Computed values

Crystal, System, Functional, Proportion of O 2p character in the vertically ionised molecular orbital [%], RMS radius of the vertically ionized orbital [Å]
gaseous WO2(OtBu)2, name: bis(tert-butoxo)dioxotungsten, ωB97M-V//ωB97X-D3(BJ), 97, 1.7